Calculated properties

Crystal, Space group, Case, Theory, Remark, Result
tetragonal Ca2Pd4SnSi3, "P-4m2, tetragonal", "Ge_Si defect (5-fold site), 1 in every 12 substituted", HSE06, doubtful: it includes the strain energy of another functional's geometry, substitutional energy 0.13 eV
MgTaRuCo, F-43m, "neutral Ru-on-Mg antisite, 32-atom cell, from the pure elements", PET-OMat-S (machine-learned potential), -, E_form 1.48 eV
SnGe3S2Te2, Pm, -, PBEsol, -, a-axis length 6.062 Å; b 4.036 Å; lattice parameter c 8.193 Å
monoclinic CsZnBr3, "C2/m, monoclinic", "(110) face, thickness t = 7.7 Å", mTASK, doubtful: the result may have an error that comes from the set-up or the analysis, E_vac − E_CBM 0.48 eV